Calculations on Si incorporated on the Al sublattice adjacent to Y incorporated on the Al sublattice (SiAl–YAl) in α-alumina (space group R-3c) (charge +1, atom: Y with 9 O at 2.05 to 2.99 Å, part of the defect) with r2SCAN ΔSCF (remark: such values missed their lab check, which had only other elements) yield an Y 3d core-level binding energy shift relative to substitutional Y on the Al site in charge state 0 of 0.51 eV, an initial-state contribution to the Y 3d core-level shift relative to substitutional Y on the Al site in charge state 0 of 0.55 eV and a final-state component of the Y 3d CLS (vs. Y_Al with q = 0) of -0.04 eV.